Compound & Symmetry & System & Method & Remark & Log10 of the vacancies per host atom needed to trap half of the He (100 °C) & Log10 of the vacancies per host atom needed to trap half of the He (400 °C) & Log10 of the vacancies per host atom needed to trap half of the He (800 °C) \\
\hline
hexagonal palladium silicide & P-62m & He at a vacancy trap on the Pd sublattice, lowest-energy Pd site & DFT (r2SCAN) & not checked against measurements & -19.3 & -11.0 & -7.1 \\
cubic aluminum & Fm-3m & one helium atom captured by a single vacancy & r2SCAN+rVV10 on rescaled r2SCAN geometries & not checked against measurements & -36.8 & -20.2 & -12.5 \\